Computed values

Task: estimate the HSE result for a neutral vacancy on the platinum sublattice (9-fold site) in CaPt3P (Pm, monoclinic) (30-atom supercell).
Answer: mean density of states in a window of roughly ±0.4 eV centred on E_F 0.366 states/eV per atom

Task: estimate the r²SCAN result for Y3ZrIr8 (Cm, monoclinic).
Answer: unit cell dimension a 9.184 Å, b 5.302 Å and c lattice constant 9.187 Å

Task: estimate the r2SCAN+D3(BJ)-ATM result for a neutral Hf-on-Pt antisite (site 1 of 2) in HfPt4Se10 (P-3m1) (45-atom cell).
Answer: mean density of states in a window of roughly ±0.4 eV centred on E_F 0.153 states/eV per atom

Task: estimate the HSE result for the (100) face of ordered AlP0.5As0.5 (Pmn2_1, orthorhombic) (9.8 Å thick film).
Answer: mean nearest-neighbour distance 2.360 Å, separation of the film's two opposite outermost atomic planes 8.418 Å and closest atom–atom distance 2.289 Å